Q: What does r2SCAN on HSE06 geometries give for an In vacancy next to substitutional Mg on the In site in bixbyite indium sesquioxide (charge 0, spin 1, on the In site with 6 O at a mean 2.18 Å and the In site with 6 O at a mean 2.19 Å, about C1 symmetry, nucleus: In with 5 O at 2.09 to 2.16 Å, 3.71 Å from the atom with the most spin) (remark: the isotropic part lacks core polarization)?
A: The ¹¹⁵In isotropic hyperfine constant is -9.97 MHz and the axial component of the ¹¹⁵In hyperfine tensor, (A∥ − a_iso)/2 is 0.72 MHz.